DFT results

With HSE06 with spin-orbit coupling, we obtain for Zr2N2ICl (R3m) an excess of the least direct gap over the band gap by HSE06 with spin-orbit coupling of 1.19 eV and a narrowing of HSE06's band gap by spin-orbit coupling of 0.41 eV.
Calculations on PbLa2S4 (Cc) with HSE06 with spin-orbit coupling yield an excess of the least direct gap over the band gap by HSE06 with spin-orbit coupling of 0.14 eV and a narrowing of HSE06's band gap by spin-orbit coupling of 0.27 eV.
With HSE06 with spin-orbit coupling, we obtain for HgMo3Te2Se4 (P-6m2) an excess of the least direct gap over the band gap by HSE06 with spin-orbit coupling of 0.47 eV and a narrowing of HSE06's band gap by spin-orbit coupling of 0.02 eV.